formula	space group	case	method	remark	highest phonon wavenumber at q = 0 (without LO–TO splitting) [cm-1]
cubic CuY₃N	Pm3̄m	-	r2SCAN	without LO-TO splitting	375
tetragonal MgCdPt₂In₂	P4̄m2	-2% equibiaxial strain in (001)	PBEsol	without LO-TO splitting	244
rhombohedral Al₅As₂P₃	R3m	+0.75% equibiaxial strain in (0001)	PBEsol	without LO-TO splitting	449
In3Al2P5	I-4m2	-2% biaxial strain in the (001) plane	r2SCAN	without LO-TO splitting	446